a BaGa(11-20) slab in P6_3/mmc (film thickness 8.4 Å) was studied in HSEsol, where its computed bandgap energy equals 0.00 eV.
Within DFT-LDA, a two-dimensional (2D) nanosheet of ordered MoSe0.5Te1.5 in Pm (1 layer thick) is found to have a computed bandgap energy of 0.00 eV.
Within HSEsol, AgSbH5F in I4mm is found to have a computed bandgap energy of 0.00 eV.
Within DFT-LDA, a Co3Pt3Ni2(1 0 0) slab in Immm (film thickness 9.1 Å) is found to have a computed bandgap energy of 0.00 eV.
The (010) surface of Sc4N2Se3 in C2/m (7.3 Å film) was studied in r2SCAN meta-GGA, where its computed bandgap energy equals 1.76 eV.
Within HSE06 hybrid DFT, GeSi8C in R3m is found to have a computed bandgap energy of 0.00 eV.
The (010) surface of LaRuSi2 in P21/m (6.1 Å film) was studied in vdW-DF2, where its computed bandgap energy equals 0.00 eV.
A (0001)-oriented film of Mg2CuAl (around 13 Å in thickness, indices relative to the ordered structure's axes) was studied in HSE06 hybrid DFT, where its computed bandgap energy equals 0.00 eV.
Ta6Ag3Au in Amm2 was studied in DFT (PBEsol) (remark: doubtful: it relaxed to a cell whose proportions differ from the given one's by over 8%), where its computed bandgap energy equals 0.00 eV.
Within HISS, a RbAu2PSe4(1 0 0) slab in I222 (film thickness 12.8 Å) is found to have a computed bandgap energy of 2.86 eV.
Within HSEsol, a SrLa4Te5(1 0 0) slab in I4/mmm (film thickness 4.5 Å) is found to have a computed bandgap energy of 0.00 eV.
Within mTASK, a Nb2PdAl3(10-10) slab in P6_3/mmc (film thickness 9.0 Å) is found to have a computed bandgap energy of 0.00 eV.
a CrRh3(0001) slab in P6_3/mmc (film thickness 8.4 Å) was studied in r2SCAN meta-GGA (remark: doubtful), where its computed bandgap energy equals 0.00 eV.
A two-dimensional (2D) nanosheet of Zr3VTe8 in R-3m (1 layer thick) was studied in HISS, where its computed bandgap energy equals 0.00 eV.
an YAl3O6(0 0 1) slab in C2/c (film thickness 10.2 Å) was studied in DFT-LDA, where its computed bandgap energy equals 3.62 eV.
a Ti5Pd(1 0 0) slab in Cmmm (film thickness 6.6 Å) was studied in SG4, where its computed bandgap energy equals 0.00 eV.
a RaTe(0 0 1) slab in Fm-3m (film thickness 10.7 Å) was studied in N12-SX, where its computed bandgap energy equals 2.65 eV.
Within HSE06 hybrid DFT, the (10-10) surface of Hf2Ni4ZnIn in P-3m1 (3.6 Å film) is found to have a computed bandgap energy of 0.00 eV.
a Ta8Nb3(0 0 1) slab in C2/m (film thickness 10.9 Å) was studied in HISS, where its computed bandgap energy equals 0.00 eV.
a CsZnAs(11-20) slab in P-6m2 (film thickness 6.3 Å) was studied in HSE06 hybrid DFT, where its computed bandgap energy equals 1.67 eV.
an Y3CBi(10-10) slab in P6_3/mmc (film thickness 5.8 Å) was studied in HSE06 hybrid DFT, where its computed bandgap energy equals 0.00 eV.
a Cu2HgSiS3Se(0 1 0) slab in Cm (film thickness 7.8 Å) was studied in HSE12s+SOC, where its computed bandgap energy equals 2.32 eV.
Cs2RbI3 in Immm was studied in HSE06 hybrid DFT, where its computed bandgap energy equals 4.81 eV.
an Au8Zn2Sn(1 0 0) slab in C2/m (film thickness 14.1 Å) was studied in HSE06 hybrid DFT, where its computed bandgap energy equals 0.00 eV.